Relaxed structures from a DFT study of CHCHCCHO adsorbed on Rh(100)

They can include metastable forms and reference structures, such as a clean host or a free molecule. Learned potentials proposed many of the starting structures, and made any amorphous part.

A slab (C4H3ORh80), relaxed in rev-vdW-DF2 with the first 48 atoms held:
88
Lattice="10.7803 0 0 0 10.7803 0 0 0 25" pbc="T T F"
Rh 0 0 6
Rh 2.695 0 6
Rh 5.39 0 6
Rh 8.085 0 6
Rh 0 2.695 6
Rh 2.695 2.695 6
Rh 5.39 2.695 6
Rh 8.085 2.695 6
Rh 0 5.39 6
Rh 2.695 5.39 6
Rh 5.39 5.39 6
Rh 8.085 5.39 6
Rh 0 8.085 6
Rh 2.695 8.085 6
Rh 5.39 8.085 6
Rh 8.085 8.085 6
Rh 1.347 1.347 7.906
Rh 4.043 1.347 7.906
Rh 6.738 1.347 7.906
Rh 9.433 1.347 7.906
Rh 1.347 4.043 7.906
Rh 4.043 4.043 7.906
Rh 6.738 4.043 7.906
Rh 9.433 4.043 7.906
Rh 1.347 6.738 7.906
Rh 4.043 6.738 7.906
Rh 6.738 6.738 7.906
Rh 9.433 6.738 7.906
Rh 1.347 9.433 7.906
Rh 4.043 9.433 7.906
Rh 6.738 9.433 7.906
Rh 9.433 9.433 7.906
Rh 0 0 9.811
Rh 2.695 0 9.811
Rh 5.39 0 9.811
Rh 8.085 0 9.811
Rh 0 2.695 9.811
Rh 2.695 2.695 9.811
Rh 5.39 2.695 9.811
Rh 8.085 2.695 9.811
Rh 0 5.39 9.811
Rh 2.695 5.39 9.811
Rh 5.39 5.39 9.811
Rh 8.085 5.39 9.811
Rh 0 8.085 9.811
Rh 2.695 8.085 9.811
Rh 5.39 8.085 9.811
Rh 8.085 8.085 9.811
Rh 4.039 1.345 11.72
Rh 9.432 1.342 11.736
Rh 1.33 1.366 11.745
Rh 6.745 1.36 11.738
Rh 1.344 4.04 11.723
Rh 4.04 4.044 11.722
Rh 6.745 4.047 11.742
Rh 9.435 4.036 11.743
Rh 1.349 6.747 11.721
Rh 4.04 6.743 11.731
Rh 6.741 6.723 11.745
Rh 9.433 6.737 11.741
Rh 1.353 9.442 11.721
Rh 4.045 9.428 11.731
Rh 6.742 9.417 11.737
Rh 9.435 9.432 11.733
Rh 2.706 2.695 13.549
Rh 5.36 2.691 13.549
Rh 2.692 5.395 13.548
Rh 0.014 10.778 13.543
Rh 8.08 10.775 13.538
Rh 2.697 0 13.551
Rh 0.06 2.697 13.62
Rh 8 2.651 13.622
Rh 0.074 5.401 13.594
Rh 5.345 5.389 13.554
Rh 0.007 8.091 13.634
Rh 2.68 8.093 13.553
Rh 5.384 8.087 13.556
Rh 8.066 8.1 13.647
Rh 5.39 10.778 13.552
Rh 7.975 5.37 13.655
C 9.499 5.398 15.076
O 9.392 2.967 15.196
C 9.484 7.914 15.166
C 8.901 4.169 15.502
C 8.98 6.644 15.578
H 9.422 8.745 15.883
H 8.154 4.156 16.311
H 8.299 6.611 16.443

A slab (C4H3ORh80), relaxed in rev-vdW-DF2 with the first 48 atoms held:
88
Lattice="10.7803 0 0 0 10.7803 0 0 0 25" pbc="T T F"
Rh 0 0 6
Rh 2.695 0 6
Rh 5.39 0 6
Rh 8.085 0 6
Rh 0 2.695 6
Rh 2.695 2.695 6
Rh 5.39 2.695 6
Rh 8.085 2.695 6
Rh 0 5.39 6
Rh 2.695 5.39 6
Rh 5.39 5.39 6
Rh 8.085 5.39 6
Rh 0 8.085 6
Rh 2.695 8.085 6
Rh 5.39 8.085 6
Rh 8.085 8.085 6
Rh 1.347 1.347 7.906
Rh 4.043 1.347 7.906
Rh 6.738 1.347 7.906
Rh 9.433 1.347 7.906
Rh 1.347 4.043 7.906
Rh 4.043 4.043 7.906
Rh 6.738 4.043 7.906
Rh 9.433 4.043 7.906
Rh 1.347 6.738 7.906
Rh 4.043 6.738 7.906
Rh 6.738 6.738 7.906
Rh 9.433 6.738 7.906
Rh 1.347 9.433 7.906
Rh 4.043 9.433 7.906
Rh 6.738 9.433 7.906
Rh 9.433 9.433 7.906
Rh 0 0 9.811
Rh 2.695 0 9.811
Rh 5.39 0 9.811
Rh 8.085 0 9.811
Rh 0 2.695 9.811
Rh 2.695 2.695 9.811
Rh 5.39 2.695 9.811
Rh 8.085 2.695 9.811
Rh 0 5.39 9.811
Rh 2.695 5.39 9.811
Rh 5.39 5.39 9.811
Rh 8.085 5.39 9.811
Rh 0 8.085 9.811
Rh 2.695 8.085 9.811
Rh 5.39 8.085 9.811
Rh 8.085 8.085 9.811
Rh 1.331 1.343 11.732
Rh 4.027 1.333 11.716
Rh 6.731 1.345 11.74
Rh 9.418 1.365 11.743
Rh 1.35 4.042 11.723
Rh 4.047 4.034 11.73
Rh 6.738 4.048 11.74
Rh 9.433 4.054 11.723
Rh 1.356 6.741 11.721
Rh 6.741 6.743 11.737
Rh 9.428 6.729 11.735
Rh 1.35 9.437 11.731
Rh 4.05 9.439 11.741
Rh 6.741 9.435 11.737
Rh 9.437 9.435 11.723
Rh 4.065 6.718 11.751
Rh 2.667 2.689 13.546
Rh 0.031 5.396 13.546
Rh 5.387 8.075 13.546
Rh 8.103 8.101 13.539
Rh 8.081 0.002 13.638
Rh 0.005 2.7 13.552
Rh 5.28 2.692 13.594
Rh 2.691 5.389 13.552
Rh 5.355 5.393 13.626
Rh 8.177 5.421 13.617
Rh 0.005 8.089 13.55
Rh 2.696 8.084 13.554
Rh 2.681 10.778 13.554
Rh 10.759 10.778 13.555
Rh 8.146 2.714 13.659
Rh 5.351 10.762 13.658
C 6.627 2.646 15.057
C 6.778 0.141 15.177
O 6.84 5.063 15.185
C 7.256 3.822 15.525
C 6.25 1.385 15.625
H 6.736 10.081 15.885
H 7.958 3.804 16.369
H 5.617 1.4 16.524

A slab (C4H3ORh80), relaxed in rev-vdW-DF2 with the first 48 atoms held:
88
Lattice="10.7803 0 0 0 10.7803 0 0 0 25" pbc="T T F"
Rh 0 0 6
Rh 2.695 0 6
Rh 5.39 0 6
Rh 8.085 0 6
Rh 0 2.695 6
Rh 2.695 2.695 6
Rh 5.39 2.695 6
Rh 8.085 2.695 6
Rh 0 5.39 6
Rh 2.695 5.39 6
Rh 5.39 5.39 6
Rh 8.085 5.39 6
Rh 0 8.085 6
Rh 2.695 8.085 6
Rh 5.39 8.085 6
Rh 8.085 8.085 6
Rh 1.347 1.347 7.906
Rh 4.043 1.347 7.906
Rh 6.738 1.347 7.906
Rh 9.433 1.347 7.906
Rh 1.347 4.043 7.906
Rh 4.043 4.043 7.906
Rh 6.738 4.043 7.906
Rh 9.433 4.043 7.906
Rh 1.347 6.738 7.906
Rh 4.043 6.738 7.906
Rh 6.738 6.738 7.906
Rh 9.433 6.738 7.906
Rh 1.347 9.433 7.906
Rh 4.043 9.433 7.906
Rh 6.738 9.433 7.906
Rh 9.433 9.433 7.906
Rh 0 0 9.811
Rh 2.695 0 9.811
Rh 5.39 0 9.811
Rh 8.085 0 9.811
Rh 0 2.695 9.811
Rh 2.695 2.695 9.811
Rh 5.39 2.695 9.811
Rh 8.085 2.695 9.811
Rh 0 5.39 9.811
Rh 2.695 5.39 9.811
Rh 5.39 5.39 9.811
Rh 8.085 5.39 9.811
Rh 0 8.085 9.811
Rh 2.695 8.085 9.811
Rh 5.39 8.085 9.811
Rh 8.085 8.085 9.811
Rh 1.362 1.335 11.737
Rh 9.434 1.346 11.718
Rh 1.354 4.035 11.724
Rh 4.049 4.044 11.74
Rh 6.742 4.032 11.736
Rh 9.441 4.042 11.722
Rh 1.346 6.739 11.719
Rh 4.04 6.735 11.722
Rh 6.737 6.731 11.725
Rh 9.432 6.739 11.718
Rh 1.356 9.446 11.737
Rh 4.047 9.427 11.745
Rh 6.719 9.445 11.744
Rh 9.43 9.431 11.719
Rh 4.054 1.347 11.753
Rh 6.721 1.356 11.751
Rh 0.005 2.698 13.545
Rh 8.145 2.689 13.543
Rh 0.003 5.394 13.546
Rh 2.68 5.407 13.541
Rh 8.107 5.403 13.537
Rh 5.396 8.048 13.547
Rh 2.684 8.061 13.539
Rh 8.088 8.083 13.548
Rh 10.774 8.081 13.55
Rh 10.743 10.779 13.547
Rh 2.645 2.73 13.62
Rh 5.366 5.404 13.627
Rh 5.467 10.746 13.623
Rh 8.102 10.773 13.55
Rh 2.59 10.742 13.652
Rh 5.542 2.645 13.777
C 3.909 2.464 15.114
O 3.997 0.037 15.202
C 5.576 4.304 15.26
C 3.341 1.18 15.464
C 4.876 3.214 15.832
H 6.434 4.649 15.86
H 2.575 1.103 16.247
H 5.258 2.789 16.772
